At the r²SCAN and r²SCAN+rVV10 level, In2SnSe5 (No. 1) shows a highest polar longitudinal optical phonon frequency of 266 cm⁻¹.

At the r2SCAN meta-GGA level, DyAl3(BO3)4 (No. 155) shows a highest polar longitudinal optical phonon frequency of 1468 cm⁻¹.

According to r²SCAN+U and HSE06, ZnCoF6 (No. 148) has a highest polar longitudinal optical phonon frequency of 702 cm⁻¹.

At the r2SCAN meta-GGA level, PtAlTaO6 (P42nm) shows a highest polar longitudinal optical phonon frequency of 830 cm⁻¹.

At the r2SCAN meta-GGA level, Pd(SeO3)2 (No. 14) shows a highest polar longitudinal optical phonon frequency of 794 cm⁻¹.

At the r2SCAN meta-GGA level, keutschite (AgCu2AsS4) shows a highest polar longitudinal optical phonon frequency of 357 cm⁻¹.

At the r2SCAN meta-GGA level, Rb2Zn3S4 (No. 72) shows a highest polar longitudinal optical phonon frequency of 330 cm⁻¹.

According to r²SCAN+U and r²SCAN+U+rVV10, K2Mo2O5(C2O4)2·2H2O (No. 14) has a highest polar longitudinal optical phonon frequency of 3437 cm⁻¹.

At the r²SCAN+U and HSE06 level, Sm2Mo2O7 (I41/a) shows a highest polar longitudinal optical phonon frequency of 666 cm⁻¹.

According to r2SCAN meta-GGA, Ca2ZnP2 (Cmc21) has a highest polar longitudinal optical phonon frequency of 353 cm⁻¹.

According to r2SCAN meta-GGA, Cu2MoO4 (No. 70) has a highest polar longitudinal optical phonon frequency of 936 cm⁻¹.

According to r²SCAN and r²SCAN+rVV10, Cs3ZnCl5 (No. 140) has a highest polar longitudinal optical phonon frequency of 310 cm⁻¹.

According to r2SCAN meta-GGA, Ge2ON2 (No. 36) has a highest polar longitudinal optical phonon frequency of 961 cm⁻¹.

At the r2SCAN meta-GGA level, Mg6SiO8 (No. 225) shows a highest polar longitudinal optical phonon frequency of 806 cm⁻¹.

At the r2SCAN meta-GGA level, Li3NbO4 (No. 13) shows a highest polar longitudinal optical phonon frequency of 830 cm⁻¹.

According to r2SCAN meta-GGA, CaLa2HfO6 (R3) has a highest polar longitudinal optical phonon frequency of 669 cm⁻¹.

At the r²SCAN and r²SCAN+rVV10 level, AuI (No. 138) shows a highest polar longitudinal optical phonon frequency of 197 cm⁻¹.

According to r2SCAN meta-GGA, GaAl2N3 (Cm) has a highest polar longitudinal optical phonon frequency of 871 cm⁻¹.

According to r2SCAN meta-GGA, Na3ReO5 (No. 152) has a highest polar longitudinal optical phonon frequency of 894 cm⁻¹.

At the DFT (PBEsol) level, weberite-type Gd3NbO7 (No. 20) shows a highest polar longitudinal optical phonon frequency of 831 cm⁻¹.

According to r²SCAN+U and HSE06, K2FeF5 (No. 12) has a highest polar longitudinal optical phonon frequency of 574 cm⁻¹.

According to r2SCAN meta-GGA, MgMo3S4 (No. 2) has a highest polar longitudinal optical phonon frequency of 446 cm⁻¹.

At the r2SCAN meta-GGA level, Na2C2O4N8·3H2O (No. 5) shows a highest polar longitudinal optical phonon frequency of 3712 cm⁻¹.

According to r²SCAN+U, CoAlO3 (R-3) has a highest polar longitudinal optical phonon frequency of 804 cm⁻¹.

At the r2SCAN meta-GGA level, ZnAl2GeN4 (No. 121) shows a highest polar longitudinal optical phonon frequency of 858 cm⁻¹.

According to r2SCAN meta-GGA, La2ZrO5 (Pnma) has a highest polar longitudinal optical phonon frequency of 666 cm⁻¹.

According to r2SCAN meta-GGA, Mg2Te3O8 (No. 15) has a highest polar longitudinal optical phonon frequency of 795 cm⁻¹.

According to r²SCAN and r²SCAN+rVV10, RbLiSe (P4/nmm) has a highest polar longitudinal optical phonon frequency of 380 cm⁻¹.

At the r2SCAN meta-GGA level, BiNbO4 (C2/c) shows a highest polar longitudinal optical phonon frequency of 790 cm⁻¹.

According to r2SCAN meta-GGA, KLaO2 (No. 166) has a highest polar longitudinal optical phonon frequency of 490 cm⁻¹.

According to r2SCAN meta-GGA, olivine-type Mg2SiSe4 has a highest polar longitudinal optical phonon frequency of 471 cm⁻¹.

According to r2SCAN meta-GGA, KTb2CuS4 (Cmcm) has a highest polar longitudinal optical phonon frequency of 334 cm⁻¹.